Relaxed structures from a DFT study of CH3O adsorbed on Ru(0001) precovered with 1.9 (Cp) per nm²

They can include metastable forms and reference structures, such as a clean host or a free molecule. Learned potentials proposed many of the starting structures, and made any amorphous part.

A slab (C16H18ORu100), relaxed in rev-vdW-DF2 with the first 50 atoms held:
135
Lattice="13.5531 0 0 -6.7765 11.7373 0 0 0 22.5" pbc="T T F"
Ru 0 1.565 6
Ru 2.711 1.565 6
Ru 5.421 1.565 6
Ru 8.132 1.565 6
Ru 10.842 1.565 6
Ru -1.355 3.912 6
Ru 1.355 3.912 6
Ru 4.066 3.912 6
Ru 6.777 3.912 6
Ru 9.487 3.912 6
Ru -2.711 6.26 6
Ru 0 6.26 6
Ru 2.711 6.26 6
Ru 5.421 6.26 6
Ru 8.132 6.26 6
Ru -4.066 8.607 6
Ru -1.355 8.607 6
Ru 1.355 8.607 6
Ru 4.066 8.607 6
Ru 6.776 8.607 6
Ru -5.421 10.955 6
Ru -2.711 10.955 6
Ru 0 10.955 6
Ru 2.711 10.955 6
Ru 5.421 10.955 6
Ru 1.355 0.782 8.138
Ru 4.066 0.782 8.138
Ru 6.777 0.782 8.138
Ru 9.487 0.782 8.138
Ru 12.198 0.782 8.138
Ru 0 3.13 8.138
Ru 2.711 3.13 8.138
Ru 5.421 3.13 8.138
Ru 8.132 3.13 8.138
Ru 10.843 3.13 8.138
Ru -1.355 5.477 8.138
Ru 1.355 5.477 8.138
Ru 4.066 5.477 8.138
Ru 6.777 5.477 8.138
Ru 9.487 5.477 8.138
Ru -2.711 7.825 8.138
Ru 0 7.825 8.138
Ru 2.711 7.825 8.138
Ru 5.421 7.825 8.138
Ru 8.132 7.825 8.138
Ru -4.066 10.172 8.138
Ru -1.355 10.172 8.138
Ru 1.355 10.172 8.138
Ru 4.066 10.172 8.138
Ru 6.777 10.172 8.138
Ru -0.004 6.26 10.241
Ru 2.714 10.948 10.243
Ru 0.011 1.563 10.258
Ru 2.704 1.561 10.275
Ru 5.42 1.564 10.286
Ru 8.127 1.562 10.284
Ru 10.843 1.567 10.282
Ru -1.369 3.921 10.273
Ru 1.357 3.914 10.278
Ru 4.065 3.915 10.278
Ru 6.775 3.917 10.275
Ru 9.486 3.913 10.28
Ru -2.712 6.254 10.278
Ru 2.711 6.251 10.29
Ru 5.415 6.263 10.267
Ru 8.133 6.264 10.262
Ru -4.075 8.602 10.277
Ru -1.347 8.617 10.289
Ru 1.347 8.609 10.277
Ru 4.066 8.608 10.281
Ru 6.774 8.607 10.274
Ru -5.42 10.951 10.253
Ru -2.715 10.959 10.272
Ru 0.002 10.96 10.261
Ru 5.427 10.96 10.276
Ru 4.055 0.779 12.326
Ru 12.205 0.778 12.337
Ru 5.386 3.136 12.325
Ru 8.138 3.123 12.314
Ru 2.752 3.15 12.322
Ru 10.843 3.17 12.319
Ru -1.336 5.49 12.349
Ru 1.357 5.487 12.35
Ru 4.042 5.469 12.34
Ru 0.001 7.806 12.347
Ru 2.756 7.822 12.323
Ru 5.372 7.847 12.336
Ru -2.709 7.863 12.311
Ru 4.091 10.139 12.325
Ru -4.028 10.178 12.324
Ru -1.385 10.169 12.329
Ru 6.786 10.159 12.32
Ru 1.373 0.768 12.423
Ru 6.75 0.806 12.438
Ru 9.482 0.789 12.369
Ru 0.005 3.108 12.39
Ru 6.763 5.464 12.366
Ru 9.491 5.475 12.438
Ru 8.144 7.842 12.367
Ru 1.355 10.163 12.362
O -0.013 6.293 13.881
C 2.392 11.249 14.431
C 0.352 0.386 14.503
C 8.978 0.949 14.482
C 12.542 0.933 14.461
C 7.516 1.18 14.525
C 1.296 1.467 14.544
C -0.865 2.393 14.476
C 0.532 2.732 14.523
C 8.634 5.098 14.546
C 7.187 5.381 14.502
C 9.343 6.346 14.543
C 7.046 6.821 14.454
C 8.358 7.443 14.492
C 1.1 10.579 14.475
C 0.08 11.641 14.523
H 6.128 7.34 14.747
H 3.315 10.748 14.741
H -1.659 3.066 14.811
H -6.207 11.115 14.861
H -0.92 11.476 14.926
H 11.733 0.443 15.007
H 2.291 1.391 14.981
H 9.682 1.611 14.992
H 7.074 2.08 14.959
H 0.926 3.652 14.954
H 9.041 4.174 14.96
H 6.445 4.739 14.98
H -3.207 6.476 14.951
H 8.534 8.397 14.994
H 0.968 9.627 14.994
C -0.046 6.429 15.3
H 0.914 6.845 15.648
H -0.866 7.109 15.585
H -0.21 5.444 15.765

A slab (C16H18ORu100), relaxed in rev-vdW-DF2 with the first 50 atoms held:
135
Lattice="13.5531 0 0 -6.7765 11.7373 0 0 0 22.5" pbc="T T F"
Ru 0 1.565 6
Ru 2.711 1.565 6
Ru 5.421 1.565 6
Ru 8.132 1.565 6
Ru 10.842 1.565 6
Ru -1.355 3.912 6
Ru 1.355 3.912 6
Ru 4.066 3.912 6
Ru 6.777 3.912 6
Ru 9.487 3.912 6
Ru -2.711 6.26 6
Ru 0 6.26 6
Ru 2.711 6.26 6
Ru 5.421 6.26 6
Ru 8.132 6.26 6
Ru -4.066 8.607 6
Ru -1.355 8.607 6
Ru 1.355 8.607 6
Ru 4.066 8.607 6
Ru 6.776 8.607 6
Ru -5.421 10.955 6
Ru -2.711 10.955 6
Ru 0 10.955 6
Ru 2.711 10.955 6
Ru 5.421 10.955 6
Ru 1.355 0.782 8.138
Ru 4.066 0.782 8.138
Ru 6.777 0.782 8.138
Ru 9.487 0.782 8.138
Ru 12.198 0.782 8.138
Ru 0 3.13 8.138
Ru 2.711 3.13 8.138
Ru 5.421 3.13 8.138
Ru 8.132 3.13 8.138
Ru 10.843 3.13 8.138
Ru -1.355 5.477 8.138
Ru 1.355 5.477 8.138
Ru 4.066 5.477 8.138
Ru 6.777 5.477 8.138
Ru 9.487 5.477 8.138
Ru -2.711 7.825 8.138
Ru 0 7.825 8.138
Ru 2.711 7.825 8.138
Ru 5.421 7.825 8.138
Ru 8.132 7.825 8.138
Ru -4.066 10.172 8.138
Ru -1.355 10.172 8.138
Ru 1.355 10.172 8.138
Ru 4.066 10.172 8.138
Ru 6.777 10.172 8.138
Ru 0.005 10.948 10.242
Ru -0.015 1.559 10.266
Ru 2.714 1.561 10.273
Ru 5.42 1.565 10.276
Ru 8.132 1.569 10.28
Ru 10.849 1.572 10.26
Ru -1.365 3.914 10.288
Ru 1.353 3.928 10.26
Ru 4.069 3.922 10.285
Ru 6.778 3.917 10.282
Ru 9.482 3.918 10.262
Ru -2.715 6.257 10.282
Ru -0.006 6.257 10.283
Ru 2.705 6.264 10.263
Ru 5.423 6.265 10.263
Ru 8.135 6.26 10.271
Ru -4.061 8.611 10.287
Ru -1.359 8.607 10.27
Ru 1.351 8.608 10.28
Ru 4.064 8.608 10.277
Ru 6.772 8.601 10.279
Ru 5.421 10.946 10.253
Ru -5.426 10.959 10.295
Ru -2.709 10.951 10.261
Ru 2.715 10.954 10.275
Ru 1.341 0.79 12.335
Ru 9.478 0.781 12.334
Ru 2.661 3.134 12.321
Ru 5.428 3.124 12.312
Ru 0.048 3.155 12.325
Ru 8.138 3.168 12.318
Ru -1.359 5.5 12.336
Ru 1.324 5.524 12.332
Ru 9.506 5.494 12.337
Ru -2.714 7.798 12.338
Ru 0.008 7.8 12.334
Ru 8.18 7.834 12.327
Ru 2.659 7.853 12.335
Ru 1.373 10.134 12.325
Ru -4.095 10.161 12.331
Ru 4.069 10.156 12.331
Ru 6.806 10.163 12.331
Ru 4.056 0.787 12.412
Ru 6.768 0.79 12.358
Ru 12.194 0.763 12.381
Ru 10.843 3.136 12.435
Ru 4.054 5.468 12.374
Ru 6.79 5.473 12.436
Ru 5.433 7.843 12.364
Ru -1.359 10.163 12.369
O 1.392 2.496 13.939
C 11 0.281 14.449
C -0.368 11.204 14.441
C 6.26 0.913 14.469
C 9.712 0.965 14.464
C 4.807 1.184 14.498
C 12.061 1.25 14.508
C 10.008 2.403 14.522
C 11.431 2.587 14.548
C 5.988 5.149 14.547
C 4.529 5.382 14.502
C 6.648 6.423 14.541
C 4.337 6.817 14.458
C 5.628 7.483 14.493
C -1.677 10.575 14.485
C -2.669 11.667 14.511
H 3.403 7.305 14.751
H 0.539 10.681 14.758
H 4.34 10.972 14.75
H -0.517 1.029 14.941
H 4.396 2.11 14.907
H 9.298 3.141 14.9
H 7.654 6.592 14.927
H -3.677 11.535 14.909
H 8.857 0.532 14.985
H 6.97 1.559 14.988
H -1.636 3.461 14.983
H 6.426 4.247 14.977
H 3.817 4.718 14.995
H 5.774 8.444 14.991
H -1.845 9.623 14.992
C 1.482 2.909 15.297
H 1.535 4.01 15.355
H 2.381 2.471 15.766
H 0.596 2.569 15.86

A slab (C16H18ORu100), relaxed in rev-vdW-DF2 with the first 50 atoms held:
135
Lattice="13.5531 0 0 -6.7765 11.7373 0 0 0 22.5" pbc="T T F"
Ru 0 1.565 6
Ru 2.711 1.565 6
Ru 5.421 1.565 6
Ru 8.132 1.565 6
Ru 10.842 1.565 6
Ru -1.355 3.912 6
Ru 1.355 3.912 6
Ru 4.066 3.912 6
Ru 6.777 3.912 6
Ru 9.487 3.912 6
Ru -2.711 6.26 6
Ru 0 6.26 6
Ru 2.711 6.26 6
Ru 5.421 6.26 6
Ru 8.132 6.26 6
Ru -4.066 8.607 6
Ru -1.355 8.607 6
Ru 1.355 8.607 6
Ru 4.066 8.607 6
Ru 6.776 8.607 6
Ru -5.421 10.955 6
Ru -2.711 10.955 6
Ru 0 10.955 6
Ru 2.711 10.955 6
Ru 5.421 10.955 6
Ru 1.355 0.782 8.138
Ru 4.066 0.782 8.138
Ru 6.777 0.782 8.138
Ru 9.487 0.782 8.138
Ru 12.198 0.782 8.138
Ru 0 3.13 8.138
Ru 2.711 3.13 8.138
Ru 5.421 3.13 8.138
Ru 8.132 3.13 8.138
Ru 10.843 3.13 8.138
Ru -1.355 5.477 8.138
Ru 1.355 5.477 8.138
Ru 4.066 5.477 8.138
Ru 6.777 5.477 8.138
Ru 9.487 5.477 8.138
Ru -2.711 7.825 8.138
Ru 0 7.825 8.138
Ru 2.711 7.825 8.138
Ru 5.421 7.825 8.138
Ru 8.132 7.825 8.138
Ru -4.066 10.172 8.138
Ru -1.355 10.172 8.138
Ru 1.355 10.172 8.138
Ru 4.066 10.172 8.138
Ru 6.777 10.172 8.138
Ru 0.005 10.948 10.242
Ru -0.015 1.559 10.266
Ru 2.714 1.561 10.273
Ru 5.42 1.564 10.276
Ru 8.131 1.569 10.28
Ru 10.848 1.572 10.259
Ru -1.366 3.913 10.289
Ru 1.352 3.928 10.259
Ru 4.069 3.921 10.284
Ru 6.778 3.915 10.281
Ru 9.481 3.918 10.262
Ru -2.715 6.257 10.282
Ru -0.006 6.257 10.283
Ru 2.705 6.264 10.263
Ru 5.423 6.266 10.263
Ru 8.134 6.259 10.271
Ru -4.062 8.61 10.287
Ru -1.36 8.607 10.271
Ru 1.351 8.607 10.28
Ru 4.064 8.608 10.276
Ru 6.771 8.601 10.279
Ru 5.421 10.946 10.253
Ru -5.427 10.959 10.296
Ru -2.71 10.95 10.261
Ru 2.715 10.954 10.276
Ru 1.34 0.788 12.334
Ru 9.476 0.779 12.332
Ru 2.659 3.134 12.322
Ru 5.429 3.123 12.312
Ru 0.048 3.155 12.326
Ru 8.137 3.167 12.319
Ru -1.36 5.499 12.337
Ru 1.323 5.524 12.331
Ru 9.504 5.494 12.337
Ru -2.713 7.796 12.338
Ru 0.008 7.798 12.333
Ru 8.178 7.834 12.326
Ru 2.659 7.855 12.335
Ru 1.372 10.134 12.324
Ru -4.095 10.161 12.332
Ru 4.069 10.155 12.331
Ru 6.805 10.161 12.331
Ru 4.054 0.786 12.411
Ru 6.765 0.788 12.358
Ru 12.192 0.762 12.383
Ru 10.843 3.135 12.433
Ru 4.053 5.467 12.366
Ru 6.789 5.472 12.438
Ru 5.434 7.841 12.371
Ru -1.36 10.161 12.373
O 1.39 2.506 13.942
C -0.395 11.17 14.445
C 11.004 0.276 14.451
C 6.25 0.882 14.468
C 9.709 0.946 14.463
C 4.8 1.169 14.498
C 12.054 1.257 14.51
C 9.988 2.386 14.518
C 11.41 2.588 14.547
C 5.943 5.125 14.542
C 4.495 5.412 14.493
C 6.654 6.371 14.548
C 4.36 6.856 14.456
C 5.673 7.47 14.501
C -1.71 10.558 14.488
C -2.69 11.66 14.511
H 3.443 7.377 14.746
H 0.507 10.64 14.763
H 4.356 10.969 14.753
H -0.521 1.048 14.942
H 4.398 2.099 14.905
H 9.268 3.118 14.89
H 7.661 6.499 14.947
H -3.7 11.54 14.908
H 8.856 0.504 14.979
H 6.965 1.518 14.996
H -1.669 3.465 14.987
H 6.345 4.201 14.961
H 3.759 4.779 14.992
H 5.857 8.427 14.993
H -1.891 9.605 14.988
C 1.471 2.938 15.295
H 1.506 4.041 15.338
H 2.375 2.52 15.77
H 0.589 2.592 15.86

A slab (C16H18ORu100), relaxed in rev-vdW-DF2 with the first 50 atoms held:
135
Lattice="13.5531 0 0 -6.7765 11.7373 0 0 0 22.5" pbc="T T F"
Ru 0 1.565 6
Ru 2.711 1.565 6
Ru 5.421 1.565 6
Ru 8.132 1.565 6
Ru 10.842 1.565 6
Ru -1.355 3.912 6
Ru 1.355 3.912 6
Ru 4.066 3.912 6
Ru 6.777 3.912 6
Ru 9.487 3.912 6
Ru -2.711 6.26 6
Ru 0 6.26 6
Ru 2.711 6.26 6
Ru 5.421 6.26 6
Ru 8.132 6.26 6
Ru -4.066 8.607 6
Ru -1.355 8.607 6
Ru 1.355 8.607 6
Ru 4.066 8.607 6
Ru 6.776 8.607 6
Ru -5.421 10.955 6
Ru -2.711 10.955 6
Ru 0 10.955 6
Ru 2.711 10.955 6
Ru 5.421 10.955 6
Ru 1.355 0.782 8.138
Ru 4.066 0.782 8.138
Ru 6.777 0.782 8.138
Ru 9.487 0.782 8.138
Ru 12.198 0.782 8.138
Ru 0 3.13 8.138
Ru 2.711 3.13 8.138
Ru 5.421 3.13 8.138
Ru 8.132 3.13 8.138
Ru 10.843 3.13 8.138
Ru -1.355 5.477 8.138
Ru 1.355 5.477 8.138
Ru 4.066 5.477 8.138
Ru 6.777 5.477 8.138
Ru 9.487 5.477 8.138
Ru -2.711 7.825 8.138
Ru 0 7.825 8.138
Ru 2.711 7.825 8.138
Ru 5.421 7.825 8.138
Ru 8.132 7.825 8.138
Ru -4.066 10.172 8.138
Ru -1.355 10.172 8.138
Ru 1.355 10.172 8.138
Ru 4.066 10.172 8.138
Ru 6.777 10.172 8.138
Ru 0.002 10.947 10.243
Ru -0.007 1.563 10.267
Ru 2.709 1.563 10.289
Ru 5.418 1.562 10.281
Ru 8.136 1.565 10.282
Ru 10.847 1.573 10.26
Ru -1.358 3.92 10.26
Ru 1.359 3.918 10.282
Ru 4.061 3.914 10.27
Ru 6.772 3.919 10.287
Ru 9.488 3.92 10.262
Ru -2.711 6.253 10.274
Ru -0.001 6.257 10.286
Ru 2.704 6.258 10.263
Ru 5.42 6.257 10.258
Ru 8.138 6.268 10.273
Ru -4.064 8.615 10.28
Ru -1.354 8.604 10.264
Ru 1.352 8.606 10.283
Ru 4.07 8.602 10.281
Ru 6.782 8.614 10.277
Ru 5.433 10.947 10.266
Ru -5.429 10.955 10.277
Ru -2.712 10.954 10.265
Ru 2.714 10.955 10.277
Ru 1.356 0.81 12.319
Ru 9.492 0.799 12.345
Ru 2.668 3.133 12.327
Ru 5.408 3.121 12.312
Ru 0.03 3.16 12.318
Ru 8.141 3.167 12.31
Ru -1.356 5.499 12.334
Ru 1.337 5.476 12.34
Ru 9.513 5.501 12.333
Ru -2.712 7.801 12.332
Ru 0.007 7.805 12.334
Ru 2.66 7.837 12.324
Ru 5.4 7.818 12.333
Ru 8.192 7.825 12.329
Ru 1.376 10.142 12.33
Ru -4.069 10.154 12.323
Ru 4.045 10.153 12.32
Ru 4.05 0.804 12.438
Ru 6.787 0.794 12.373
Ru 12.206 0.797 12.357
Ru 10.848 3.147 12.43
Ru 4.055 5.472 12.428
Ru 6.783 5.464 12.375
Ru -1.358 10.164 12.352
Ru 6.809 10.175 12.436
C 11.063 0.365 14.433
C 6.487 6.847 14.431
O 6.664 10.125 14.418
C -0.196 11.386 14.433
C 6.299 1.067 14.485
C 9.799 1.097 14.465
C 4.826 1.212 14.52
C 12.159 1.298 14.492
C 10.151 2.528 14.528
C 11.581 2.654 14.537
C 6.291 5.411 14.502
C 4.177 6.461 14.531
C 5.198 7.514 14.465
C -1.45 10.634 14.464
C -2.527 11.635 14.514
C 4.83 5.186 14.55
H 7.418 7.344 14.723
H 4.396 11.054 14.729
H 0.749 10.936 14.75
H -0.428 1.056 14.934
H 9.481 3.286 14.938
H 3.168 6.634 14.91
H 5.083 8.502 14.914
H -3.508 11.416 14.928
H 8.948 0.706 15.025
H 6.964 1.792 14.959
H 4.328 2.071 14.971
H -1.44 3.51 14.952
H 4.382 4.294 14.988
H 6.997 4.754 15.014
H -1.525 9.686 15.004
H -4.93 9.768 15.042
C -5.834 10.371 15.295
H -5.526 11.442 15.291
H 7.407 10.111 16.326
